Calculations on Ti₃HfO₈ [P-1] with r2SCAN shifted to the HSE06 gap yield an onset of direct absorption at 1 per μm of 4.18 eV, a theoretical onset above band gap of 0.12 eV, an onset of direct absorption at 10 per μm of 4.39 eV, a direct absorption at 589 nm of 0.00 per μm and an efficiency of an ideal solar cell 0.5 μm thick by direct absorption of 0.0 %.